DFT results

Calculations on the band of the antisymmetric C-H stretch of CH3 bonded to N (the higher in wavenumber of 2 such; 5 modes per cell) at the reacting site after the step Hf-O-H* + Hf(NMe2)4 → Hf-O-Hf(NMe2)3* + HNMe2 (earlier: HfCl4 binds at O-H and loses Cl as HCl, then H2O replaces the grafted group's Cl with OH, releasing HCl (three times)) on α-cristobalite SiO2(101) with 4.9 single silanols per nm² (1.6 nm² cell) with rev-vdW-DF2 (remark: such values missed their lab check in r2SCAN+rVV10; the product may have lower forms) yield an ω_harm (intensity-weighted mean) of 2987 1/cm.